Calculated properties

With r2SCAN, we obtain for Hf3V8Al (space group R3m, No. 160) a D(EF) with spin-orbit interaction of 1.07 per eV per atom and a cohesion energy calculated with SO coupling of 4.90 eV/atom.
With r2SCAN+rVV10, we obtain for BaTeSe2 (space group C222, No. 21) a D(EF) with spin-orbit interaction of 0.18 per eV per atom.